DFT results

- Mo2TaO8 (C2/m): v2-sregTM calculated band gap 0.00 eV
- SiBiS (C2/m): rev-vdW-DF2 calculated band gap 0.00 eV